{"compound": "SiCl4 adsorbed on Si-terminated PtSi(011) (axes b < a < c) precovered with 3.8 CH2CHCH2 per nm²", "system": "slab cell with a surface area of 1.58 nm²", "method": "rev-vdW-DF2", "internal Cl-Si bond length of the adsorbate [angstrom]": 2.04}